Calculated properties

At the rev-vdW-DF2 level, Zr(CH3)Cp2Cl adsorbed on Al-terminated D023-ZrAl3(110) shows a shortest Cl–Al bond length between adsorbate and surface of 2.50 angstrom, a longest zirconium-carbon bond length in the adsorbate of 2.53 angstrom, a longest C-C bond length in the adsorbate of 1.43 angstrom and a Zr-Cl bond length of the adsorbed species of 2.53 angstrom.